DFT-r2SCAN run on SnGe (P2_1/m, No. 11) finished: density of states within about 0.4 eV of the Fermi energy = 0.072 states/eV per atom